When MgAgGa3Sb4 (P-43m) is calculated with r2SCAN+rVV10, the net moment is 0.0 μB/atom.

When ZnNaAs (P4/nmm, tetragonal) is calculated with DFT-r2SCAN, the net moment is 0.0 μB/atom.

When Ti2HfN4 (C2/c, monoclinic) is calculated with DFT-r2SCAN, the net moment is 0.0 μB/atom.

Experimentally, YTiO3 (phase not stated) has a saturation moment per atom of 0.168 μB (4.2 K, b and c are easy axes, magnetization). When YTiO3 (R-3) is calculated with r2SCAN+U, the net moment is 0.0 μB/atom.

When InAg2SbO6 (P1, triclinic) is calculated with r2SCAN+rVV10, the net moment is 0.0 μB/atom.

When ZnO2 (Pa-3) is calculated with r2SCAN+U, the net moment is 0.0 μB/atom.

When W9C (P4/mnc, tetragonal) is calculated with DFT-r2SCAN, the net moment is 0.0 μB/atom.

We ran r2SCAN+rVV10 on Fe8NbZr2Sc (R3m, rhombohedral) and found that its net moment is 1.2 μB/atom.

When Ge2MoO6 (C2/c, monoclinic) is calculated with r2SCAN+U, the net moment is 0.2 μB/atom.

When In2GeSe5 (Pc, monoclinic) is calculated with r2SCAN+rVV10, the net moment is 0.0 μB/atom.

When ScGeS3 (R-3, rhombohedral) is calculated with r2SCAN+rVV10, the net moment is 0.0 μB/atom.

We ran DFT-r2SCAN on Mn3MgTe6 (P-31c, trigonal) and found that its net moment is 1.1 μB/atom.